## cubic ReBe16B6 (Fd-3m)
DFT (PBEsol) results
net magnetic moment μ: 0.00 Bohr magnetons per atom